Simulation summary

Ag2Br3INa2 (space group C2) by hybrid DFT (HSE06) (remark: doubtful: it includes the strain energy of another functional's geometry) → mixing enthalpy with respect to I-42m Ag4Br3I and I-42m Na4Br3I -2.550 meV/atom
BeCdSeTe (space group Pmm2), under biaxial strain of +1.5% in the (100) plane by PET-MAD-S 1.6 (machine-learned potential) (remark: without LO-TO splitting) → highest Γ-point phonon frequency 452 cm^-1
I4KPbTl (space group Cm) by evGW@r2SCAN → theoretical bandgap energy 3.84 eV
Pt5Rh (space group P2/m) by optB86b-vdW → average DOS within approximately ±0.4 eV of the Fermi level 1.582 states/eV per atom
WZr5 (space group C2/m) by HISS → volume per atom 22.3 Å^3/atom
Al2As3In6N5 (space group Cm) by DFT (r2SCAN) → lowest ω_opt(Γ) (< 0 if imaginary) 44.44 cm^-1
CoNiZn2 (space group I4/mmm) by DFT (r2SCAN) → volume per atom 11.4 Å^3/atom
BiO3Sc (space group Cc), under biaxial strain of -1.5% in the (100) plane by DFT (PBEsol) → maximum distance from Bi to its first-shell neighbors 2.447 Å, strain perpendicular to the (100) plane 0.973 %
CrCuSi2Te6 (space group R3) by DFT (LDA) → total magnetic moment per atom 0.25 μ_B/atom
Ge2LaNiZn (space group I-4m2) by AM05 → average DOS within approximately ±0.2 eV of the Fermi level 0.286 states/eV per atom
VPt3 (space group Pm-3m), -1.5% uniaxial strain along [001] by CHGNet 0.3.0 (machine-learned potential) → E_strain 0.813 meV/atom, uniaxial stress (tension positive) -1.137 GPa
Ag8Ge (space group I4/mmm) by DFT (PBEsol) → volume per atom 16.7 Å^3/atom
TiSiO4 (titanium orthosilicate) (space group Cmmm) by DFT (r2SCAN) → electron effective mass 0.92 m0
ZnPbSn2P3Sb (space group P1), +0.5% biaxial strain in the (100) plane by DFT (r2SCAN) → volume per atom 27.5 Å^3/atom
Zn3S2Te (space group P3m1), -0.5% biaxial strain in the (0001) plane by PBEsol on HSE06 bands + SOC → spherically averaged electron mobility μn (300 K) 462.0 cm² V⁻¹ s⁻¹, electron mobility at 300 K averaged over directions in the strained plane 447.4 cm² V⁻¹ s⁻¹, electron mobility perpendicular to the strained plane at 300 K 491.1 cm² V⁻¹ s⁻¹, direction-averaged hole drift mobility at 300 K 110.1 cm² V⁻¹ s⁻¹, μp (∥ strained plane, avg., 300 K) 164.2 cm² V⁻¹ s⁻¹, hole mobility perpendicular to the strained plane at 300 K 1.876 cm² V⁻¹ s⁻¹
MgP2 (space group I4122) by DFT (r2SCAN) (remark: without LO-TO splitting) → highest Γ-point phonon frequency 431 cm^-1